DFT results

Task: estimate the r²SCAN result for WRu₃ (P6₃/mmc).
Answer: phonon energy ħω below which 50% of the resistivity ρ(77 K) arises 16 meV

Q: What does r²SCAN give for orthorhombic Mo₂C?
A: The centroid of the Mo-projected phonon DOS is 193 cm⁻¹ and the centroid of the C-projected phonon DOS is 610 cm⁻¹.